{"formula": "amorphous InGaZnO4 (cooled at 3 K/ps)", "case": "O atom (bonded to 3 In and 1 Ga; 3.61 Å from the defect) at interstitial H (charge -1; as a hydroxyl; nearest metals Zn at 2.5 Å, Zn at 2.6 Å, Ga at 2.7 Å, Zn at 2.8 Å and Ga at 3.2 Å)", "xc": "LAK on r2SCAN geometries", "remark": "such values missed their lab check; a learned potential made the glass; metals trap two of the electrons, and in HSE06 such forms are almost never as stable as charge +1; includes a lasting rearrangement of the glass", "quadrupole coupling C_Q of ¹⁷O [MHz]": -2.02}